DFT results

NaAcS2 [No. 141], (100) face
functional: r²SCAN
surface energy γ: 0.45 J/m2

ZrNbN3 [No. 62]
functional: HSE
computed E_gap: 0.48 eV

Sc2GeTe4 [No. 12], (100) face
functional: r2SCAN+rVV10
remark: may be polar
surface energy γ: 0.63 J/m2

NaGdCu2P2 [No. 164]
functional: r²SCAN
mean atomic volume: 18.1 Å³ per atom

PbSn(BO3)2 [R-3], (0001) surface
functional: r²SCAN
ionization energy: 5.50 eV

Zr2Ni2Si3 [Cmcm], (010) surface
functional: r²SCAN
remark: on (010), with the saddle 0.30 eV below the gas
r2SCAN activation energy for H2O dissociation from the gas phase: 0.00 eV

Gd2AsI2 [No. 164]
functional: r2SCAN+rVV10
formation energy per atom: -1.69 eV/atom

TaVO4 [No. 109]
functional: r2SCAN+rVV10
modulus of rigidity (G): 108 GPa
Young's modulus: 280 GPa

Li2ZnSnS4 [Pc]
functional: r2SCAN+rVV10
mean atomic volume: 21.1 Å³ per atom

BaPd3Ag2 [No. 65], (021) face
functional: r²SCAN
work function φ: 3.74 eV

InS [I4/mmm], S vacancy
functional: a hydrogen-like model (on r2SCAN's band mass)
remark: a hydrogen-like estimate
depth of the deepest S vacancy level from the nearest band edge (DD-RSH-CAM): 0.00 eV
E_C − E_D (DD-RSH-CAM): 0.00 eV

Pa2AuZn3 [No. 69], neutral V_Zn center, Zn-rich
functional: r²SCAN
ΔE_f: 1.25 eV